DFT results

When a (111) film of Pd (about 11 Å thick, with Co for the outermost Pd) is calculated with PBEsol, the mean distance to the nearest neighbour is 2.567 Å, the height between the outermost atoms is 8.475 Å and the distance from a replaced site to the nearest atom of the rest of the film is 2.523 Å.

We ran PBEsol on SrCa3Hf2Sn2O12 (space group No. 81) and found that its formation energy is -2.9 eV/atom.

When a neutral S monovacancy (V(S)) (6-fold site) in silver chromium sulfide (AgCrS2) (space group No. 160) (simulation box of 28 atoms) is calculated with PBEsol, the mean outward shift of the defect site's first shell of neighbours is -0.193 Å and the largest shift of a host atom is 0.448 Å.

When a neutral O monovacancy (v(O)) (site 6 of 8) in hafnium titanium vanadium oxide (HfTi2VO8) (space group No. 6) (simulation box of 24 atoms) is calculated with PBEsol, the net spin moment of the cell is 2 μB and the largest spin moment on one atom is 0.682 μB.